Calculated properties

With PBE+D3(BJ), we obtain for trigonal Ga₂SSe in P3m1 (+2% strain applied along the [11̄00] axis) a mean transverse strain of -0.461 %.